First-principles data

Crystal & Case & Functional & Remark & Result \\
\hline
bare Ru(0001) surface & reaction [C5H14NSi]* + HfCp(OMe)3 → OMe* + [C5H14NSi]Hf(C5H5)(OMe)2* (HfCp(OMe)3 = (cyclopentadienyl)trimethoxohafnium) at a full inhibitor layer of (dimethylamino)trimethylsilane (bound by SiMe3(NMe2) → SiC5H14N* + ½ H2; 1.9 per nm²), 1.57 nm² cell & r²SCAN+rVV10 & not checked against measurements & reaction energy (from the separated reactants to the adsorbed products) 0.65 eV \\
amorphous HfO$_{2}$ network & reaction Hf-O + NH3 → Hf-NH2 + H-O of one molecule with one Hf-O bond, mean over 3 typical bonds & PBE0-D3(BJ) on r²SCAN+rVV10 geometries & the same calculation in r2SCAN+rVV10 missed its lab check on reaction energies; a learned potential made the glass; the search is unsure in glasses with a metal; at some sites the attacked bond doesn't fully break & reaction energy (from the free gas and the empty glass, negative if favourable) 1.58 eV \\
loss of one H atom from adsorbed CH$_{2}$OH to the W(110) surface, leaving HCHO* and H* & - & rev-vdW-DF2 & not checked against measurements & reaction energy (each species adsorbed separately) -1.27 eV \\
Mo(N(CH$_{3}$)$_{2}$)4* dissociation to Mo(CH$_{3}$NCH$_{2}$)(N(CH$_{3}$)$_{2}$)3* + H* on the Mo(110) slab with a pre-existing C adlayer of 9.1 atoms per nm² & 1.75 nm² cell & r²SCAN+rVV10//rev-vdW-DF2 & this method puts whole depositions too far uphill; the surface itself rearranges; the layer rearranges into a lower form than its reference; it may split as it lands; the layer has a lower arrangement that the search missed; may include a further rebuilding of the surface & reaction energy (each species adsorbed separately) -0.53 eV \\
amorphous Si3N4 with 4.3 NH2 and 4.3 NH per nm² & reaction N-H* + HfI4 → N-HfI3* + HI at a full inhibitor layer of butanal (bound by butanal → C4H8O*; 0.9 per nm²), 1.16 nm² cell & r²SCAN+rVV10 & not checked against measurements; its edge-sharing tetrahedra may be unusually reactive; one patch of a glass that a learned potential made; other bonds change too; the slab has a lower form & reaction energy (from the separated reactants to the adsorbed products) -1.89 eV; reaction energy (from the separated reactants to the separated products) -0.98 eV \\
Al(CH$_{3}$)ClI_ads → Al(CH$_{3}$)I_ads + Cl_ads on aluminum-terminated theta-phase CuAl$_{2}$(001) & - & optB88-vdW//rev-vdW-DF2 & this method puts whole depositions too far uphill & reaction energy (each species adsorbed separately) 0.09 eV \\
*O$_{3}$ → *O$_{2}$ + *O on Rh(111) predosed with oxygen to 9.9 atoms nm⁻² & 1.01 nm² cell & r²SCAN+rVV10//rev-vdW-DF2 & not checked against measurements; the layer rearranges into a higher form than its reference, and a lower one may exist; it may split as it lands; the search may have missed a lower arrangement of the layer; the slab's lower magnetic state isn't used & reaction energy (each species adsorbed separately) -1.58 eV \\
CHCHCCC(a) → CHCHC(a) + C2(a), NiSi(111), Ni/Si termination & - & rev-vdW-DF2 & not checked against measurements & reaction energy (each species adsorbed separately) -0.05 eV \\
Si(111) covered by 1 ML H (one per top Si atom) & etch step (*Si)GeH3 → *SiH + GeH2(g) (GeH2 leaving), 1.15 nm² cell & ωB97M-V//r²SCAN+rVV10 with a CCSD(T) cluster correction & r2SCAN+rVV10 missed its lab check on desorption & reaction energy (to the separated products) 2.13 eV \\
a-SiO$_{2}$ slab with 4.1 surface OH per nm² & reaction [C2H3O2]* + Mo(NtBu)2(NMe2)2 → NMe2* + [C2H3O2]Mo(NtBu)2(NMe2) (Mo(NtBu)2(NMe2)2 = bis(tert-butylimido)bis(dimethylamido)molybdenum) at a full inhibitor layer of acetic acid (bound by AcOH + OH* → C2H3O2* + H2O; 3.4 per nm²), less one molecule per cell,, 1.45 nm² cell & ωB97M-V//r²SCAN+rVV10 & not checked against measurements; one patch of a glass that a learned potential made; the slab has a lower form & reaction energy (from the separated reactants to the adsorbed products) -1.17 eV \\
bare TiN(100) & reaction Mo(NtBu)2(NMe2)2 → Mo(NtBu)2(NMe2)* + NMe2* (Mo(NtBu)2(NMe2)2 = bis(tert-butylimido)bis(dimethylamido)molybdenum) at a full inhibitor layer of trimethoxy(propyl)silane (bound by Si(nPr)(OMe)3 → SiC5H13O2* + CH3O*; 1.7 per nm²), 1.78 nm² cell & optB88-vdW//r²SCAN+rVV10 & not checked against measurements; a product has no bond to the surface, and might desorb & reaction energy (from the separated reactants to the adsorbed products) -0.01 eV \\
amorphous Al2O3 with 7.2 OH per nm² & reaction O-H* + PH2(tBu) → O-PH2* + isobutane (PH2(tBu) = (tert-butyl)phosphine), 1.11 nm² cell & ωB97M-V//r²SCAN+rVV10 & not checked against measurements; one patch of a glass that a learned potential made; other bonds change too; the slab has a lower form & reaction energy (from the separated reactants to the adsorbed products) -1.11 eV; reaction energy (from the separated reactants to the separated products) -0.65 eV; desorption energy of the gaseous product 0.46 eV \\